Calculated properties

Q: What does PBE0-D3(BJ)//ωB97X-D3(BJ) give for Ir(acac)(CO)2 + CH3OH → IrH(CH3O)(acac)(CO)2 (oxidative addition, gas phase) (acac: acetylacetonate) (remark: the same calculation in ωB97M-V missed its lab check on activation energies)?
A: The activation enthalpy at 298 K (from separated reactants, singlet path) is 166.7 kJ/mol.

Q: What does ωB97M-V//ωB97X-D3(BJ) give for the gas-phase oxidative addition WCp2 + CH3OH → WH(CH3O)Cp2 (remark: this method missed its lab check on activation energies; strong spin-orbit coupling is left out)?
A: The activation enthalpy at 298 K (from separated reactants, singlet path) is 24.1 kJ/mol.

Q: What does r2SCAN-D4//PBE0-D3(BJ) give for the gas-phase reaction GeMe4 + HF → GeMe3F + CH4 (remark: not checked against measurements; the barrier from the reactants' complex may be much higher)?
A: The activation enthalpy at 298 K (one step, from separated reactants) is 122.8 kJ/mol.

Task: estimate the ωB97M(2)//PBE0-D3(BJ) result for the gas-phase reaction Ru(EtCp)2 + H2O → Ru(EtCp)(OH) + EtCpH (remark: not checked against measurements; the saddle lies below the separated products; the barrier from the reactants' complex may be much higher).
Answer: activation enthalpy at 298 K (one step, from separated reactants) 212.2 kJ/mol